First-principles data

At the r2SCAN meta-GGA level, WGa12Al6 (#148) shows a ⟨q_Bader⟩(W) of -1.90 e, a ⟨q_Bader⟩(Ga) of -0.42 e and a ⟨q_Bader⟩(Al) of 1.15 e.